HSE06 on r2SCAN geometries predicts that a Ga atom (bonded to 4 O at 1.82 to 1.89 Å) (the highest in coupling of 3 such) in low-density a-InGaZnO4 (ρ = 5.24 g/cm³) (defect-free, melt-quenched sample 7) (remark: such values missed their lab check; a learned potential made the glass) has a nuclear quadrupole coupling constant C_Q of ⁷¹Ga of 35.3 MHz.